Calculated properties

Task: estimate the r2SCAN ΔSCF on r2SCAN+rVV10 geometries result for a Si atom (bonded to 2 N and 2 C) of intact adsorbed SiMe2(NMe2)2 on bare RuAl(110) (coverage 1.00 per nm²) (remark: its lab check passed, but had no case like this; the hole is probably overscreened in this small cell).
Answer: core-level Si 2p3/2 binding energy (from the Fermi level, calibrated to one measured line) 101.88 eV

Task: estimate the r2SCAN+rVV10//rev-vdW-DF2 result for the elementary step C2H4* → 2CH2* on the W(110) surface (remark: the same calculation in rev-vdW-DF2 missed its lab check).
Answer: activation barrier from the adsorbed reactant 0.82 eV and energy of the transition state relative to the gas-phase reactant -1.41 eV

Task: estimate the r2SCAN+rVV10 result for Sc-substituted m-phase HfO2 (P21/c) with a Sc cation fraction of 6.25% and a compensating O-vacancy fraction of 1.56% (polar-phase (001) in-plane lattice, ε∥ = -1%, this phase in its lowest-energy epitaxial orientation, single quasirandom Hf30Sc2O63 supercell).
Answer: effective coordination number of Sc 6.1, mean bond length of Sc 2.114 Å, effective coordination number of Hf 6.6, mean bond length of Hf 2.113 Å, effective coordination number of O 3.4 and mean bond length of O 2.113 Å

Task: estimate the B2GP-PLYP-D3(BJ)//ωB97X-D3(BJ) result for dissociative electron attachment to gas-phase SeOF4 yielding O⁻ and SeF4 (remark: not checked against measurements).
Answer: thermochemical threshold energy at 0 K 0.40 eV

Q: What does DFT-r2SCAN give for an O atom (bonded to 2 Ga; 3.14 Å from the defect) at an O vacancy (charge 0; the missing O was bonded to 3 Ga; nearest metals Ga at 1.5 Å, Ga at 1.6 Å, Ga at 2.2 Å, Ga at 3.4 Å and Ga at 3.7 Å) in amorphous Ga-Zn mixed oxide with a molar Ga-to-Zn ratio of 5:1 (remark: not checked against measurements; a learned potential made the glass; with the core hole its sign may differ)?
A: The initial-state O 1s binding-energy shift (relative to its element's mean in the defect-free film) is -0.83 eV and the initial-state O 1s binding-energy shift (relative to the same atom without the defect) is 0.08 eV.

Task: estimate the LAK on r2SCAN geometries result for an In atom (bonded to 6 O; 2.71 Å from the defect) at interstitial H (charge +1; as a hydroxyl; nearest metals Zn at 2.2 Å, Zn at 2.5 Å, Zn at 2.5 Å, In at 2.7 Å and Zn at 3.1 Å) in In-Ga-Zn oxide (amorphous, 1:1:2 metal atomic ratio) (remark: such values missed their lab check, which had only other elements; a learned potential made the glass).
Answer: quadrupole coupling C_Q of ¹¹⁵In -305 MHz

Task: estimate the HSE06 on r2SCAN+rVV10 geometries result for Y-substituted AlN in the rocksalt structure (Y cation-site fraction 25%) (fully relaxed, single Al36Y12N48 SQS) (remark: not checked against measurements).
Answer: highest filled level relative to the wurtzite phase's (aligned at the anions) 0.60 eV and lowest empty level relative to the wurtzite phase's (aligned at the anions) -0.36 eV

Task: estimate the r2SCAN-D4//ωB97X-D3(BJ) result for the gas-phase dissociation SnMe2(OH) → SnMe2 + OH (remark: not checked against measurements).
Answer: bond dissociation energy at 0 K 2.93 eV

Task: estimate the optB86b-vdW on r2SCAN geometries result for the neutral Vac_N defect in TiTaN2 [#141] (atomically ordered alloy) (remark: not checked against measurements).
Answer: formation energy (against N2) 2.46 eV

Q: What does r2SCAN + Landauer transport give for S substituting for Al at the Σ5 (210)[001] symmetric tilt grain boundary in L12 Al3Sc (0.89 solute atoms per nm²) (remark: this method missed its lab check on pure metals' clean boundaries; may not be converged)?
A: The specific resistance added to the clean boundary's is 0.22 fΩ m², the specific resistance is 1.75 fΩ m², the mean electron reflection probability is 50.2 % and the Landauer conductance per area is 0.2866 ×10¹⁵ S/m².

Task: estimate the harmonic transition-state theory on optB88-vdW//rev-vdW-DF2 result for the reaction SiCl* + H* → HCl* + Si* on Ru(0001) (remark: the same calculation in rev-vdW-DF2 missed its lab check on barriers; probably too high; only an estimate, as no saddle converged).
Answer: log10 of the forward rate constant in s⁻¹ (200 °C, per site at unit coverages) -5.9, log10 of the forward rate constant in s⁻¹ (300 °C, per site at unit coverages) -2.2, log10 of the forward rate constant in s⁻¹ (400 °C, per site at unit coverages) 0.5 and log10 of the backward rate constant in s⁻¹ (300 °C, per site at unit coverages) 11.0

Task: estimate the B2GP-PLYP-D3(BJ)//ωB97X-D3(BJ) result for gaseous Ta(NH2)2 (name: diamidotantalum).
Answer: electronic energy of the quartet relative to the doublet 0.32 eV

Q: What does rev-vdW-DF2 give for δ-Ni2Si(100) slab (cell axes b < a < c) with Ni termination and a NH2 adsorbate layer (cell cross-section 1.05 nm^2) (remark: the surface itself rearranges)?
A: The work function (11.5 per nm²) is 2.58 eV, the mean Bader charge per adsorbate (11.5 per nm²) is -0.66 e, the work function (14.3 per nm²) is 3.03 eV and the mean Bader charge per adsorbate (14.3 per nm²) is -0.65 e.

Q: What does CCSD(T)//ωB97X-D3(BJ) give for the gas-phase dissociative ionization e⁻ + AlEt3 → AlEt2⁺ + C2H5 + 2 e⁻ (remark: not checked against measurements)?
A: The thermochemical threshold energy at 0 K is 9.36 eV.

Q: What does r2SCAN + Boltzmann transport with a constant mean free path give for Zr2Ga3 [#43] (DFT-r2SCAN optimised structure, c0 < a0 < b0) (remark: this method missed its lab check)?
A: The apparent carrier density from the size of the mean Hall coefficient at 295 K is 1.34 ×10²² cm⁻³ and the Hall mobility at 295 K per nm of mean free path is 2.38 cm²/(V s).

Q: What does transition-state theory on ωB97M-V give for the gas-phase reaction Ti(nPr)4 → TiH(nPr)3 + propene (remark: not checked against measurements; the saddle lies below the separated products)?
A: The log10 of the high-pressure rate constant in s⁻¹ (200 °C) is -0.5, the log10 of the high-pressure rate constant in s⁻¹ (300 °C) is 1.8 and the log10 of the high-pressure rate constant in s⁻¹ (400 °C) is 3.4.